When the gas-phase electron-impact dissociative ionization e + POBr3 → PBr3⁺ + O + 2e is calculated with CCSD(T)//ωB97X-D3(BJ) (remark: not checked against measurements), the reaction threshold energy from thermochemistry at 0 K is 14.45 eV.
We ran r²SCAN-D4//ωB97X-D3(BJ) on the gas-phase dissociative electron attachment e⁻ + SiMe2(CF3) → SiMe2⁻ + CF3 (remark: not checked against measurements) and found that its reaction threshold energy from thermochemistry at 0 K is 2.16 eV.
When the reaction N-AlEt2* + H → N-AlEt(CH2CH2)* + H2 (hydrogen abstraction by a radical; following N-H* + AlEt3 → N-AlEt2* + C2H6; the grafted Al is bonded to one N and one NH2 of the surface) on AlN(10-10) surface with one NH2 bonded to each topmost Al atom and one H to each topmost N atom (0.93 nm² cell) is calculated with RPBE//r²SCAN+rVV10 (remark: not checked against measurements; no other adsorption site was searched), the energy of adsorption of the unreacted species (exothermic taken as negative) is 0.07 eV.
When the electron-induced heterolytic dissociation Pt(CO)2(PF3) → Pt(CO)(PF3)⁻ + CO⁺ in the gas phase is calculated with B2GP-PLYP-D3(BJ)//ωB97X-D3(BJ) (remark: not checked against measurements), the reaction threshold energy from thermochemistry at 0 K is 14.26 eV.
We ran scalar-relativistic ωB97M-V on a neutral Cr atom interacting with a neutral Tl atom in vacuum (lowest electronic state found, relative to the separate atoms) (remark: not checked against measurements; lacks spin-orbit coupling, which matters here) and found that its E_int at R = 1.6 Å is 16.98 eV, its E_int at R = 1.8 Å is 7.407 eV, its E_int at R = 2 Å is 2.883 eV, its E_int at R = 2.2 Å is 0.571 eV, its E_int at R = 2.4 Å is -0.509 eV and its E_int at R = 2.6 Å is -0.966 eV.
We ran r²SCAN+rVV10//rev-vdW-DF2 on the CHCCHCO/Ru(10-11) adsorption system (remark: the same calculation in rev-vdW-DF2 missed its lab check) and found that its Ead (negative = bound) is -5.79 eV and its formation energy relative to CH4(g), H2O(g) and H2(g) is 3.70 eV.
When the reaction Al-O + H2O → Al-OH + H-O of one molecule with one Al-O bond in amorphous MgAl2O4 (at one 1.78 Å bond picked as typical, with the attacked Al bonded to 4 O, and the leaving O to 3 Al at angles of 112° and 117° to the bond) is calculated with rev-vdW-DF2 on r²SCAN+rVV10 geometries (remark: barely checked against measurements; a learned potential made the glass; other bonds change too; probably about 0.2 eV too low, to judge by coupled cluster on molecules; the search is unsure in glasses with a metal; the attacked bond doesn't fully break; a higher saddle may lie on the way), the transition state energy ETS (referenced to the free gas and pristine glass) is 1.48 eV.
We ran B3LYP-D4/C-PCM on the second intermediate in the aqueous cleavage of the Ge-O bond of Ge(OH)3-OGeH3 (a cluster model of GeO2) by HF (3 further explicit waters, etchant at 1 mol/L, associative path; at this point: adduct) and found that its Ge–O distance to the leaving group is 1.941 angstrom, its internuclear separation R(Ge–F) of the new bond is 1.858 angstrom and its angle subtended at the central atom by the added group and the leaving group is 179 degrees.